When a free pair of neutral sulfur and rhodium atoms (lowest electronic state found, relative to the separate atoms) is calculated with scalar-relativistic LDA (remark: not checked against measurements), the interaction energy (2 Å apart) is -5.572 eV.

We ran scalar-relativistic MP2 on a free pair of neutral lithium and tungsten atoms (lowest electronic state found, relative to the separate atoms) (remark: not checked against measurements) and found that its interaction energy (0.4 Å apart) is 694.0 eV, its interaction energy (0.45 Å apart) is 497.3 eV, its interaction energy (0.5 Å apart) is 362.9 eV and its interaction energy (0.6 Å apart) is 203.9 eV.

We ran scalar-relativistic PBE0 on a free pair of neutral lithium and scandium atoms (lowest electronic state found, relative to the separate atoms) (remark: not checked against measurements) and found that its interaction energy (0.7 Å apart) is 75.58 eV, its interaction energy (0.8 Å apart) is 49.86 eV, its interaction energy (0.9 Å apart) is 32.56 eV, its interaction energy (1 Å apart) is 21.11 eV, its interaction energy (1.1 Å apart) is 13.73 eV and its interaction energy (1.2 Å apart) is 9.062 eV.

We ran scalar-relativistic Hartree-Fock on a free pair of neutral hydrogen and chlorine atoms (lowest electronic state found, relative to the separate atoms) (remark: not checked against measurements) and found that its interaction energy (0.6 Å apart) is 32.54 eV, its interaction energy (0.7 Å apart) is 16.19 eV, its interaction energy (0.8 Å apart) is 6.857 eV, its interaction energy (0.9 Å apart) is 1.597 eV, its interaction energy (1 Å apart) is -1.259 eV and its interaction energy (1.1 Å apart) is -2.684 eV.

When a free pair of neutral boron and cesium atoms (lowest electronic state found, relative to the separate atoms) is calculated with scalar-relativistic LDA (remark: not checked against measurements; the basis may hold a barely bound electron too tightly), the interaction energy (0.15 Å apart) is 9020.2 eV and the interaction energy (0.45 Å apart) is 812.7 eV.

We ran scalar-relativistic r2SCAN on a free pair of neutral helium and bromine atoms (lowest electronic state found, relative to the separate atoms) (remark: not checked against measurements) and found that its interaction energy (1.3 Å apart) is 5.940 eV, its interaction energy (1.4 Å apart) is 4.217 eV, its interaction energy (1.5 Å apart) is 2.992 eV, its interaction energy (1.6 Å apart) is 2.119 eV, its interaction energy (1.8 Å apart) is 1.056 eV and its interaction energy (2 Å apart) is 0.518 eV.

We ran scalar-relativistic MP2 on an isolated pair of neutral Li and Ga atoms (lowest electronic state found, relative to the separate atoms) (remark: not checked against measurements) and found that its interaction energy (1.3 Å apart) is 6.881 eV, its interaction energy (1.4 Å apart) is 4.833 eV, its interaction energy (1.5 Å apart) is 3.339 eV, its interaction energy (1.6 Å apart) is 2.250 eV, its interaction energy (1.8 Å apart) is 0.912 eV and its interaction energy (2 Å apart) is 0.092 eV.

We ran scalar-relativistic PBE0 on a free pair of neutral magnesium and thallium atoms (lowest electronic state found, relative to the separate atoms) (remark: not checked against measurements) and found that its interaction energy (0.25 Å apart) is 9194.3 eV, its interaction energy (0.3 Å apart) is 5907.1 eV, its interaction energy (0.35 Å apart) is 3990.0 eV, its interaction energy (0.4 Å apart) is 2794.6 eV, its interaction energy (0.45 Å apart) is 2002.0 eV and its interaction energy (0.5 Å apart) is 1457.3 eV.

We ran scalar-relativistic CCSD(T) on a free pair of neutral selenium and ruthenium atoms (lowest electronic state found, relative to the separate atoms) (remark: not checked against measurements) and found that its interaction energy (1.6 Å apart) is 6.306 eV, its interaction energy (1.8 Å apart) is -0.152 eV and its interaction energy (2 Å apart) is -2.820 eV.

When an isolated pair of neutral H and Xe atoms (lowest electronic state found, relative to the separate atoms) is calculated with scalar-relativistic LDA (remark: not checked against measurements), the interaction energy (0.05 Å apart) is 10035.4 eV, the interaction energy (0.07 Å apart) is 6262.5 eV, the interaction energy (0.1 Å apart) is 3634.8 eV, the interaction energy (0.125 Å apart) is 2519.5 eV, the interaction energy (0.15 Å apart) is 1846.5 eV and the interaction energy (0.2 Å apart) is 1108.7 eV.

When a free pair of neutral hydrogen and cobalt atoms (lowest electronic state found, relative to the separate atoms) is calculated with scalar-relativistic PBE0 (remark: not checked against measurements), the interaction energy (1.2 Å apart) is -1.300 eV.

We ran scalar-relativistic LDA on a free pair of neutral magnesium and rhodium atoms (lowest electronic state found, relative to the separate atoms) (remark: not checked against measurements) and found that its interaction energy (0.2 Å apart) is 9882.2 eV, its interaction energy (0.25 Å apart) is 6058.7 eV, its interaction energy (0.3 Å apart) is 3957.7 eV, its interaction energy (0.35 Å apart) is 2735.9 eV, its interaction energy (0.4 Å apart) is 1966.8 eV and its interaction energy (0.45 Å apart) is 1422.4 eV.

When a free pair of neutral potassium and manganese atoms (lowest electronic state found, relative to the separate atoms) is calculated with scalar-relativistic CCSD(T) (remark: not checked against measurements), the interaction energy (0.5 Å apart) is 929.2 eV, the interaction energy (0.6 Å apart) is 534.4 eV, the interaction energy (0.7 Å apart) is 296.3 eV, the interaction energy (0.8 Å apart) is 172.8 eV, the interaction energy (0.9 Å apart) is 110.1 eV and the interaction energy (1 Å apart) is 73.59 eV.

When an isolated pair of neutral B and Zn atoms (lowest electronic state found, relative to the separate atoms) is calculated with scalar-relativistic Hartree-Fock (remark: not checked against measurements), the interaction energy (0.8 Å apart) is 62.43 eV, the interaction energy (0.9 Å apart) is 40.03 eV, the interaction energy (1 Å apart) is 26.61 eV, the interaction energy (1.1 Å apart) is 17.99 eV, the interaction energy (1.2 Å apart) is 12.18 eV and the interaction energy (1.3 Å apart) is 8.184 eV.

When a free pair of neutral sulfur and molybdenum atoms (lowest electronic state found, relative to the separate atoms) is calculated with scalar-relativistic CCSD(T) (remark: not checked against measurements), the interaction energy (0.6 Å apart) is 718.4 eV, the interaction energy (0.7 Å apart) is 443.0 eV, the interaction energy (0.8 Å apart) is 280.9 eV, the interaction energy (0.9 Å apart) is 177.6 eV, the interaction energy (1 Å apart) is 110.7 eV and the interaction energy (1.1 Å apart) is 69.46 eV.

We ran scalar-relativistic PBE0 on an isolated pair of neutral Ni and Pb atoms (lowest electronic state found, relative to the separate atoms) (remark: not checked against measurements) and found that its interaction energy (0.8 Å apart) is 491.4 eV and its interaction energy (0.9 Å apart) is 303.5 eV.

When an isolated pair of neutral C and Tl atoms (lowest electronic state found, relative to the separate atoms) is calculated with scalar-relativistic ωB97M-V (remark: not checked against measurements), the interaction energy (0.5 Å apart) is 792.0 eV, the interaction energy (0.6 Å apart) is 445.8 eV and the interaction energy (0.7 Å apart) is 257.5 eV.

We ran scalar-relativistic LDA on a free pair of neutral lutetium and gold atoms (lowest electronic state found, relative to the separate atoms) (remark: not checked against measurements) and found that its interaction energy (1 Å apart) is 287.0 eV, its interaction energy (1.1 Å apart) is 176.0 eV, its interaction energy (1.2 Å apart) is 109.4 eV, its interaction energy (1.3 Å apart) is 68.45 eV, its interaction energy (1.4 Å apart) is 42.50 eV and its interaction energy (1.5 Å apart) is 25.92 eV.

We ran scalar-relativistic ωB97M-V on a free pair of neutral silicon and argon atoms (lowest electronic state found, relative to the separate atoms) (remark: not checked against measurements) and found that its interaction energy (0.15 Å apart) is 9126.1 eV, its interaction energy (0.2 Å apart) is 5267.8 eV, its interaction energy (0.25 Å apart) is 3313.2 eV, its interaction energy (0.3 Å apart) is 2249.4 eV, its interaction energy (0.35 Å apart) is 1632.2 eV and its interaction energy (0.4 Å apart) is 1193.3 eV.

When a free pair of neutral zirconium and lead atoms (lowest electronic state found, relative to the separate atoms) is calculated with scalar-relativistic MP2 (remark: not checked against measurements; lacks spin-orbit coupling, which matters here), the interaction energy (1.1 Å apart) is 188.7 eV, the interaction energy (1.2 Å apart) is 125.8 eV, the interaction energy (1.3 Å apart) is 84.86 eV, the interaction energy (1.4 Å apart) is 57.54 eV, the interaction energy (1.5 Å apart) is 38.87 eV and the interaction energy (1.6 Å apart) is 25.82 eV.

When a free pair of neutral palladium and mercury atoms (lowest electronic state found, relative to the separate atoms) is calculated with scalar-relativistic PBE0 (remark: not checked against measurements), the interaction energy (0.4 Å apart) is 8193.1 eV, the interaction energy (0.45 Å apart) is 5706.2 eV, the interaction energy (0.5 Å apart) is 4096.2 eV, the interaction energy (0.6 Å apart) is 2263.7 eV, the interaction energy (0.7 Å apart) is 1304.2 eV and the interaction energy (0.8 Å apart) is 767.0 eV.

We ran scalar-relativistic Hartree-Fock on a free pair of neutral molybdenum and hafnium atoms (lowest electronic state found, relative to the separate atoms) (remark: not checked against measurements) and found that its interaction energy (0.8 Å apart) is 598.9 eV, its interaction energy (0.9 Å apart) is 357.4 eV and its interaction energy (1 Å apart) is 216.0 eV.

When a free pair of neutral helium and lutetium atoms (lowest electronic state found, relative to the separate atoms) is calculated with scalar-relativistic LDA (remark: not checked against measurements), the interaction energy (2.4 Å apart) is 0.113 eV, the interaction energy (2.6 Å apart) is 0.065 eV, the interaction energy (2.8 Å apart) is 0.032 eV, the interaction energy (3 Å apart) is 0.010 eV and the interaction energy (3.25 Å apart) is -0.006 eV.

We ran scalar-relativistic r2SCAN on a free pair of neutral rhodium and gold atoms (lowest electronic state found, relative to the separate atoms) (remark: not checked against measurements) and found that its interaction energy (0.9 Å apart) is 436.3 eV, its interaction energy (1 Å apart) is 268.1 eV, its interaction energy (1.1 Å apart) is 168.7 eV, its interaction energy (1.2 Å apart) is 107.8 eV, its interaction energy (1.3 Å apart) is 68.91 eV and its interaction energy (1.4 Å apart) is 43.73 eV.

We ran scalar-relativistic LDA on a free pair of neutral zinc and barium atoms (lowest electronic state found, relative to the separate atoms) (remark: not checked against measurements) and found that its interaction energy (0.3 Å apart) is 9880.8 eV, its interaction energy (0.35 Å apart) is 6662.4 eV, its interaction energy (0.4 Å apart) is 4658.3 eV, its interaction energy (0.45 Å apart) is 3267.5 eV, its interaction energy (0.5 Å apart) is 2345.4 eV and its interaction energy (0.6 Å apart) is 1304.6 eV.

When a free pair of neutral magnesium and calcium atoms (lowest electronic state found, relative to the separate atoms) is calculated with scalar-relativistic MP2 (remark: not checked against measurements), the interaction energy (0.4 Å apart) is 1120.9 eV, the interaction energy (0.45 Å apart) is 811.9 eV, the interaction energy (0.5 Å apart) is 597.2 eV, the interaction energy (0.6 Å apart) is 345.0 eV, the interaction energy (0.7 Å apart) is 217.5 eV and the interaction energy (0.8 Å apart) is 147.6 eV.

When a free pair of neutral chromium and niobium atoms (lowest electronic state found, relative to the separate atoms) is calculated with scalar-relativistic Hartree-Fock (remark: not checked against measurements), the interaction energy (1.2 Å apart) is 39.97 eV, the interaction energy (1.3 Å apart) is 25.96 eV, the interaction energy (1.4 Å apart) is 17.34 eV, the interaction energy (1.5 Å apart) is 11.84 eV, the interaction energy (1.6 Å apart) is 8.327 eV and the interaction energy (1.8 Å apart) is 4.490 eV.

We ran scalar-relativistic r2SCAN on a pair of neutral K atoms in vacuum (lowest electronic state found, relative to the separate atoms) (remark: not checked against measurements) and found that its interaction energy (0.5 Å apart) is 841.9 eV, its interaction energy (0.6 Å apart) is 516.7 eV, its interaction energy (0.7 Å apart) is 338.2 eV, its interaction energy (0.8 Å apart) is 218.6 eV, its interaction energy (0.9 Å apart) is 141.7 eV and its interaction energy (1 Å apart) is 96.05 eV.

We ran scalar-relativistic r2SCAN on a free pair of neutral silicon and nickel atoms (lowest electronic state found, relative to the separate atoms) (remark: not checked against measurements) and found that its interaction energy (1.8 Å apart) is -2.634 eV.

We ran scalar-relativistic LDA on a free pair of neutral nitrogen and sulfur atoms (lowest electronic state found, relative to the separate atoms) (remark: not checked against measurements) and found that its interaction energy (0.8 Å apart) is 64.66 eV, its interaction energy (0.9 Å apart) is 32.84 eV, its interaction energy (1 Å apart) is 14.17 eV, its interaction energy (1.1 Å apart) is 3.588 eV, its interaction energy (1.2 Å apart) is -2.153 eV and its interaction energy (1.3 Å apart) is -5.039 eV.

We ran scalar-relativistic r2SCAN on a free pair of neutral titanium and niobium atoms (lowest electronic state found, relative to the separate atoms) (remark: not checked against measurements; r2SCAN's free Ti atom has a configuration that isn't the lowest in CCSD(T)) and found that its interaction energy (0.9 Å apart) is 178.6 eV, its interaction energy (1 Å apart) is 108.4 eV, its interaction energy (1.1 Å apart) is 65.22 eV, its interaction energy (1.2 Å apart) is 38.51 eV, its interaction energy (1.3 Å apart) is 21.75 eV and its interaction energy (1.4 Å apart) is 11.27 eV.

When a free pair of neutral chlorine and bromine atoms (lowest electronic state found, relative to the separate atoms) is calculated with scalar-relativistic r2SCAN (remark: not checked against measurements), the interaction energy (0.2 Å apart) is 11016.7 eV, the interaction energy (0.25 Å apart) is 6751.7 eV, the interaction energy (0.3 Å apart) is 4383.5 eV, the interaction energy (0.35 Å apart) is 3006.6 eV, the interaction energy (0.4 Å apart) is 2162.2 eV and the interaction energy (0.45 Å apart) is 1595.5 eV.